- bare amorphous InGaZnO4, C atom (in C2H6Al; bonded to 3 H and Al, and to Zn of the surface) of reacted AlMe3 (split into C2H6Al (on O and Zn) and CH3 (on In)), coverage 0.86 per nm²: r2SCAN on r2SCAN+rVV10 geometries (remark: one small patch, and a learned potential made the glass; other products may be lower) Q$_{Bader}$ of C (ground state) -0.77 e, QTAIM charge of C in the presence of the core hole, including the hole's charge -1.39 e, adsorbate's uptake of Bader electrons in response to core ionisation (overstates the charge transfer) 0.21
- Si-terminated IrSi(011) with one Ir atom 3.5 Å below the surface replaced by N, indexed with b < a < c, N off-site after relaxation: rev-vdW-DF2 (remark: this method missed its lab check on pure metals; a whole plane shifted sideways, so it may depend on the slab's size) substitutional incorporation energy (N source: gaseous NH$_{3}$ minus 3/2 H$_{2}$, Ir sink: crystalline Ir) 2.39 eV